Task: estimate the hybrid DFT (HSE06) result for cubic Nb6PtGe [Pm-3].
Answer: electronic density of states near the Fermi level (within about 0.4 eV) 1.046 states/eV per atom

Q: What does WC give for substitutional Au on the Pt site in cubic Nb6PtAg [Pm-3] (1 out of 4)?
A: The electronic density of states near the Fermi level (within about 0.4 eV) is 1.096 states/eV per atom.

Task: estimate the hybrid DFT (HSE06) result for a (100) surface slab of CuAsSe2 (thickness ≈ 8 Å, indices referred to the ordered cell).
Answer: calculated direct gap E_g,dir 1.191 eV

Task: estimate the DFT (PBEsol) result for trigonal LaScPd2Ga2 [P-3m1] (remark: without LO-TO splitting).
Answer: maximum zone-center phonon frequency (no LO-TO splitting) 228 1/cm

Q: What does DFT (LDA) give for substitutional P on the O site (site 2 of 2) in orthorhombic Ca2MgO3 [Immm] (1 out of 15) (remark: doubtful: it includes the strain energy of another functional's geometry)?
A: The ΔE_sub is 7.85 eV.

Task: estimate the SevenNet-l3i5 (machine-learned potential) result for rhombohedral HgGa4Sb4Te (11-20) [R3m] (8.7 Å thick film).
Answer: γ_surf 0.28 J m-2

Q: What does SOGGA give for the neutral La vacancy (next to 4 As and 2 Se) in monoclinic La4As3Se [P2/c] (32-atom supercell)?
A: The electronic density of states near the Fermi level (within about 0.4 eV) is 0.201 states/eV per atom.

Q: What does hybrid DFT (HSE06) give for a neutral Ge vacancy (next to 3 C and 1 Si) in GeSi3C [Cm] (40-atom cell, from the pure elements) (remark: doubtful: it includes the strain energy of another functional's geometry)?
A: The defect formation energy is 3.98 eV.

Task: estimate the DFT (PBEsol) result for orthorhombic Fe5NiAl6 (010) [Cmmm] (6.0 Å thick film).
Answer: work function Φ 4.78 eV

Q: What does LAK give for Pd substituting for Cu in CuGaTi2O6 [R3] (1 in 4)?
A: The calculated width of the largest electronic gap close to E_F is 0.540 eV and the calculated energy gap between occupied and unoccupied states is 0.000 eV.

Q: What does DFT (PBEsol) give for V3C [Pnma]?
A: The electronic density of states near the Fermi level (within about 0.4 eV) is 0.804 states/eV per atom, the Hill shear modulus is 89.21 GPa, the Hill-averaged Young's modulus is 239.2 GPa, the Poisson's ratio (Voigt–Reuss–Hill average) is 0.341, the longitudinal sound speed in the polycrystalline material is 7.590 km s⁻¹ and the transverse sound velocity v_t of the polycrystalline aggregate is 3.730 km s⁻¹.

Q: What does DFT (PBEsol) give for TaMo3 [C2/m] (remark: doubtful: it relaxed to a cell whose proportions differ from the given one's by over 8%)?
A: The ΔH_f is -0.12 eV per atom.

Q: What does DFT (PBEsol) give for tetragonal HfZrCN [I-4m2]?
A: The cell volume per atom is 12.0 Å^3/atom.

Q: What does r2SCAN+D3(BJ)-ATM give for substitutional Ga on the Al site (site 3 of 3) in orthorhombic ordered In0.25Al0.75P0.25As0.75 [Pmm2] (1 out of 12)?
A: The ΔE_sub is 0.41 eV.

Q: What does revPBE0 give for orthorhombic MgNiO2 [Pmmm]?
A: The calculated width of the largest electronic gap close to E_F is 5.543 eV, the calculated energy gap between occupied and unoccupied states is 5.543 eV and the maximum site-projected spin moment is 1.702 μ_B.

Task: estimate the hybrid DFT (HSE06) result for a (100) film of SrS3 (about 13 Å thick, with O for the outermost S) (remark: doubtful: the cells may differ in a second way, such as a distortion that only some of them made, so their differences needn't come from the stated change).
Answer: calculated electronic band gap 2.79 eV

Q: What does DFT (r2SCAN) give for the (100) surface of Pd5Ag7 [C2/m] (19.3 Å film)?
A: The calculated electronic band gap is 0.00 eV.

Task: estimate the hybrid DFT (HSE06) result for hexagonal Mg6Y6PdPtAg2Al2 [P-6] (remark: doubtful: it includes the strain energy of another functional's geometry).
Answer: excess enthalpy over a mechanical mixture of P-6 Mg3Y3PtAgAl and P-6 Mg3Y3PdAgAl -0.822 meV atom⁻¹

Task: estimate the hybrid DFT (HSE06) result for RbAlS2 [C2].
Answer: calculated width of the largest electronic gap close to E_F 4.363 eV and calculated energy gap between occupied and unoccupied states 4.363 eV

Task: estimate the DFT (r2SCAN) result for tetragonal Nb6MoCr (100) [I4/mmm] (11.3 Å thick film) (remark: doubtful: the cells may be in different spin or electronic states, so their differences needn't come from the stated change).
Answer: work function Φ 4.48 eV

Q: What does HSE12 give for monoclinic Y2CoSi2 (010) [C2/m] (4.1 Å thick film)?
A: The calculated electronic band gap is 0.00 eV.

Task: estimate the DFT (r2SCAN) result for rhombohedral Co2AgAl4 (11-20) [R-3m] (5.6 Å thick film).
Answer: net spin moment 0.38 μ_B/atom

Q: What does DFT (r2SCAN) give for orthorhombic TlF (010) [Pmmn] (4.4 Å thick film)?
A: The γ_surf is 0.20 J m-2.

Task: estimate the r2SCAN+rVV10 result for Te substituting for Se (site 2 of 3) in SnPSe3 [P21/c] (1 in 24) (remark: doubtful: it includes the strain energy of another functional's geometry).
Answer: ΔE_sub 0.45 eV